Simulation summary

According to r2SCAN, post-perovskite magnesium metagermanate has a magnetic moment of 0.00 μB/atom.
According to r2SCAN, monoclinic Ta2O4(CO3) (P2_1/c) has a magnetic moment of 0.00 μB/atom.
At the r2SCAN level, orthorhombic Ti2TcO6 (Pbcn) shows a magnetic moment of 0.00 μB/atom.
According to r2SCAN, monoclinic Ti3CrC (C2/m) has a magnetic moment of 0.00 μB/atom.
At the r²SCAN+U level, hexagonal CaNiMoO6 (P-6c2) shows a magnetic moment of 0.00 μB/atom.
According to r2SCAN, monoclinic MnB3 (C2/m) has a magnetic moment of 0.00 μB/atom.
According to r2SCAN, rhombohedral NbCrC2 (R-3m) has a magnetic moment of 0.00 μB/atom.
According to r²SCAN+U, triclinic Ni2ZrO5 (P1) has a magnetic moment of 0.25 μB/atom.
According to r2SCAN, Li5N (Pmmm) has a magnetic moment of 0.00 μB/atom.
At the r²SCAN+rVV10 level, triclinic ZnNbF6 (P-1) (remark: the magnetic order is undecided) shows a magnetic moment of 0.00 μB/atom.
At the r2SCAN level, tetragonal ZrFe4Al8 (I4/mmm) shows a magnetic moment of 0.49 μB/atom.
According to r2SCAN, Co5Pt (R32) has a magnetic moment of 1.60 μB/atom.